Simulation summary

We ran r2SCAN on the neutral point defect Al(Ga) (site 1 of 2) in ordered IrGa₀.₇₅Al₀.₂₅ (P4/mmm, No. 123) (32-atom host supercell) and found that its density of states within about 0.4 eV of the Fermi level is 0.297 states/eV per atom.
We ran HISS on Au5 Bi1 Cu1 (P4/mmm, No. 123) and found that its density of states within about 0.4 eV of the Fermi level is 0.276 states/eV per atom.
When C3 W4 (I4/mmm, No. 139) is calculated with HSE06, the density of states within about 0.4 eV of the Fermi level is 0.313 states/eV per atom.
We ran r2SCAN on Cu5 Ni1 Pt2 (Pmmm, No. 47) and found that its density of states within about 0.4 eV of the Fermi level is 0.821 states/eV per atom.
When the point defect Li(Cu) in Ca4 Cu1 (Cc, No. 9) (1 of 6 replaced) is calculated with r2SCAN+rVV10, the density of states within about 0.4 eV of the Fermi level is 0.885 states/eV per atom.
When the point defect W(Mo) in D019 MoCo₃ (25% W substitution) is calculated with TM, the density of states within about 0.4 eV of the Fermi level is 0.800 states/eV per atom, the spin polarisation near the Fermi level is 1.15 %, the net spin moment of the cell is 4.027 μB and the largest spin moment on one atom is 0.422 μB.
When the neutral point defect Fe(Co) in Co2 Fe3 Rh1 (P4/mmm, No. 123) (24-atom host supercell) is calculated with PBEsol, the density of states within about 0.4 eV of the Fermi level is 0.873 states/eV per atom, the spin polarisation near the Fermi level is -50.68 %, the net spin moment of the cell is 52.56 μB and the largest spin moment on one atom is 2.938 μB.
When the point defect Pt(Co) in Co1 Ir1 La1 (Imma, No. 74) (25% Pt substitution) is calculated with OFR2, the density of states within about 0.4 eV of the Fermi level is 0.932 states/eV per atom.
We ran LDA on the point defect B(N) (site 2 of 2) in C3 N4 Ti7 (R3̄m, No. 166) (25% B substitution) and found that its density of states within about 0.4 eV of the Fermi level is 0.347 states/eV per atom.
We ran LDA on Mo3 Nb1 S4 Se4 (Cm, No. 8) and found that its density of states within about 0.4 eV of the Fermi level is 0.332 states/eV per atom.
We ran PBEsol on Ge3Si2C (P3m1) and found that its density of states within about 0.4 eV of the Fermi level is 0.152 states/eV per atom.
We ran r2SCAN on the neutral point defect V(Cr) (site 3 of 5) in Cr5 N4 Nb1 Ta2 (P4mm, No. 99) (48-atom host supercell) (remark: doubtful) and found that its density of states within about 0.4 eV of the Fermi level is 0.321 states/eV per atom, its spin polarisation near the Fermi level is -29.79 %, its net spin moment of the cell is 10.7 μB and its largest spin moment on one atom is 2.702 μB.
When Mo4 Nb1 S1 Se9 (Cm, No. 8) is calculated with LDA, the density of states within about 0.4 eV of the Fermi level is 0.358 states/eV per atom.
When the neutral point defect C(N) (site 3 of 3) in C2 N3 V1 Zr4 (Imm2, No. 44) (30-atom host supercell) is calculated with r2SCAN, the density of states within about 0.4 eV of the Fermi level is 0.379 states/eV per atom.
When Cu substituting for Rh (next to 12 Rh) in YRh7 (Fm-3m) (1 in 28) is calculated with PBEsol, the density of states within about 0.4 eV of the Fermi level is 1.018 states/eV per atom.
We ran r2SCAN on Cd substituting for Sn in Ca3Ir4Sn4 (I-42m) (1 in 12) and found that its density of states within about 0.4 eV of the Fermi level is 0.455 states/eV per atom.
When the point defect Bi(Ge) (site 1 of 4) in C1 Ge4 (P1̄, No. 2) (1 of 24 replaced) is calculated with PBEsol, the density of states within about 0.4 eV of the Fermi level is 0.143 states/eV per atom.
We ran HISS on Ga5 Mo1 (C2/c, No. 15) and found that its density of states within about 0.4 eV of the Fermi level is 0.202 states/eV per atom.
When the neutral point defect Zr(Al) in Al3 Cu2 Pd1 Zr3 (P31m, No. 157) (27-atom host supercell) is calculated with PBEsol, the density of states within about 0.4 eV of the Fermi level is 0.632 states/eV per atom.
We ran SCAN+rVV10 on Co2 Ir1 Ta1 V1 (Cmmm, No. 65) and found that its density of states within about 0.4 eV of the Fermi level is 0.844 states/eV per atom.
We ran r2SCAN+rVV10 on Mo3 S6 Se2 Sn1 (P3m1, No. 156) and found that its density of states within about 0.4 eV of the Fermi level is 0.058 states/eV per atom.
We ran HSE06 on Cu3 Dy1 Fe4 O12 (Im3̄, No. 204) (remark: doubtful: the run may have ended in a false, metastable or unconverged electronic or spin state) and found that its density of states within about 0.4 eV of the Fermi level is 0.227 states/eV per atom, its spin polarisation near the Fermi level is -100 % and its largest spin moment on one atom is 4.938 μB.
When the point defect La(Y) in Pd5 Te1 Y1 (P4/mmm, No. 123) (1 of 4 replaced) is calculated with PBEsol, the density of states within about 0.4 eV of the Fermi level is 0.366 states/eV per atom.
When ordered AgGaS₀.₅Se₁.₅ (P1, No. 1) is calculated with PBEsol, the density of states within about 0.4 eV of the Fermi level is 0.161 states/eV per atom.